First-principles data

Task: estimate the ωB97M-V//ωB97X-D3(BJ) result for gaseous Zr(NMe2)3(OSiH3) (name: tris(dimethylamido)(siloxo)zirconium) (remark: the ion is at best metastable).
Answer: Zr 4d contribution to the orbital occupied by the extra electron at the optimized anion geometry 77 %, Zr 5s contribution to the orbital occupied by the extra electron at the optimized anion geometry 12 % and r_rms (added-electron orbital, anion at its optimized geometry) 1.8 Å